First-principles data

When gaseous Ti((CH3)3CNH)Cl3 is calculated with ωB97X-D3(BJ), the electric dipole magnitude is 4.30 D.
When gaseous Si(CH3)3(OH) is calculated with PBE0-D3(BJ), the static dipole moment is 1.30 D, the HOMO energy is -7.99 eV, the theoretical frontier orbital energy gap is 7.66 eV, the zero-point vibration energy is 326.9 kJ/mol and the Sm° (T = 298 K) is 370 J/(mol K).
We ran ωB97X-D3(BJ) on gaseous Al(Si(CH3)(OSiH3)2)(CH3)2 and found that its electric dipole magnitude is 0.99 D.
When the Mn + Tl system (two neutral atoms in free space) (lowest state found, a positive value means Tl is the positive end of the dipole) is calculated with scalar-relativistic r²SCAN, the dipole moment at R = 0.7 Å is -1.32 D, the dipole moment at R = 0.8 Å is -1.02 D, the dipole moment at R = 0.9 Å is -0.92 D, the dipole moment at R = 1 Å is -1.29 D, the dipole moment at R = 1.1 Å is 0.76 D and the dipole moment at R = 1.2 Å is 0.05 D.
When gaseous Rh(acac)(chd) (acac: acetylacetonato, chd: 1,3-cyclohexadiene) is calculated with PBE0-D3(BJ), the dipole moment of the molecule, μ is 0.38 D, the HOMO level is -5.90 eV, the theoretical E_LUMO − E_HOMO is 4.97 eV, the zero point energy is 626.4 kJ/mol, the standard-state entropy at 298 K is 499 J/(mol K) and the harmonic vibrational frequency of the most intense IR band is 1641 cm⁻¹.
When gaseous Mo(CO)3(CNMe) (name: tricarbonyl(methyl isocyanide)molybdenum) is calculated with ωB97M-V without VV10//ωB97X-D3(BJ), the permanent dipole moment (PDM) is 8.29 D.
When the Ca + Ru system (two neutral atoms in free space) (lowest state found, a positive value means Ru is the positive end of the dipole) is calculated with scalar-relativistic r²SCAN, the dipole moment at R = 0.6 Å is -2.97 D, the dipole moment at R = 0.7 Å is -2.50 D, the dipole moment at R = 0.8 Å is -1.47 D, the dipole moment at R = 0.9 Å is 0.40 D, the dipole moment at R = 1 Å is 1.39 D and the dipole moment at R = 1.1 Å is 1.41 D.
When gaseous [In(NMe2)3]2 is calculated with PBE0-D3(BJ), the dipole moment of the molecule, μ is 0.81 D, the HOMO level is -5.42 eV, the theoretical E_LUMO − E_HOMO is 4.94 eV, the zero point energy is 1286.6 kJ/mol, the standard-state entropy at 298 K is 837 J/(mol K) and the harmonic vibrational frequency of the most intense IR band is 2927 cm⁻¹.
When the Cr + Re system (two neutral atoms in free space) (lowest state found, a positive value means Re is the positive end of the dipole) is calculated with scalar-relativistic r²SCAN, the dipole moment at R = 0.3 Å is 0.04 D, the dipole moment at R = 0.35 Å is 0.98 D, the dipole moment at R = 0.4 Å is -1.40 D, the dipole moment at R = 0.45 Å is 0.80 D, the dipole moment at R = 0.5 Å is 1.05 D and the dipole moment at R = 0.6 Å is -0.05 D.
When gaseous InMe(NiPr2) (name: (diisopropylamido)(methyl)indium) is calculated with ωB97M-V without VV10//ωB97X-D3(BJ), the permanent dipole moment (PDM) is 0.25 D.
We ran ωB97M-V without VV10//ωB97X-D3(BJ) on gaseous BMe2(AsH3) (name: (arsine)dimethylboron) and found that its permanent dipole moment (PDM) is 1.93 D.
When gaseous Si(CH3)3(OSi(OSiH3)3) is calculated with ωB97X-D3(BJ), the electric dipole magnitude is 1.66 D.